Calculations on the band of the Si-O stretch of OH bonded to Si (mixed with the bend of OH bonded to Ge; motion of the slab's own bonds; 4 modes per cell) at the reacting site before the step Ge-O-H* + Hf(NMe2)4 → Ge-O-Hf(NMe2)3* + HNMe2 (earlier: GeCl4 binds at O-H and loses Cl as HCl, then H2O replaces the grafted group's Cl with OH, releasing HCl (three times)) on α-cristobalite SiO$_2$(101) surface with 4.9 single silanol groups per nm² (1.6 nm² surface cell) with DFT-PBEsol (remark: not checked against measurements) yield an IR intensity per cell from the dynamic dipole normal to the surface of 180 km/mol.